crystal  symmetry  case  method  result
TiMn  Pm-3m  treated as non-magnetic  DFT (r2SCAN)  calculated bandgap energy 0.0 eV
Li2PdGa  F-43m  -  r2SCAN+rVV10  net spin moment 0.0 Bohr magnetons per atom
Te2O5  P2_1  -  AFQMC on cohesion (with the RPA's size correction)  cohesive energy from auxiliary-field quantum Monte Carlo 3.60 eV per atom; proportion of the cohesion energy arising from correlation effects 69 %
Cd3AsI3  Pm  -  r2SCAN+rVV10  modulus of rigidity 7.5 GPa; Young's modulus of elasticity 20 GPa
CCl2F2  Fdd2  -  r2SCAN+rVV10  modulus of rigidity 3 GPa; Young's modulus of elasticity 9 GPa
Gd2Co2Al  Immm  (011) face  DFT (r2SCAN)  electron work function 3.1 eV
SrMg2(PO4)2  P-3  -  AFQMC on cohesion (with the RPA's size correction)  cohesive energy from auxiliary-field quantum Monte Carlo 5.56 eV per atom; proportion of the cohesion energy arising from correlation effects 32 %
Pd3In7  Im-3m  -  DFT (r2SCAN)  net spin moment 0.0 Bohr magnetons per atom
D0a TiCu3  -  (012) face  DFT (r2SCAN)  surface energy σ 2.1 J/m^2
Sr2TeF2  I4/mmm  -  an optimally tuned hybrid (PBE-based, with a spin-orbit correction)  calculated lowest direct band gap minus fundamental band gap from the optimally tuned hybrid 0.14 eV
NaCl-type ThSe  -  -  DFT (r2SCAN)  enthalpy of formation -1.7 eV per atom
SbB3O6  C2  -  hybrid DFT (HSE06)  calculated bandgap energy 5.3 eV
Ca2BN2Cl  Pnma  -  DFT (r2SCAN)  modulus of rigidity 27.7 GPa; Young's modulus of elasticity 73 GPa
OsGe2  C2/m  (20-1) face  DFT (r2SCAN)  surface energy σ 1.2 J/m^2
reidite (ZrSiO4)  I4_1/a  -  derived from r2SCAN and from AFQMC on cohesion (with the RPA's size correction)  cohesive energy per unit volume (AFQMC) 0.7148 eV/Å³
InPO4·H2O  P-1  (001) surface  r2SCAN+rVV10  E_vac − E_VBM 7.6 eV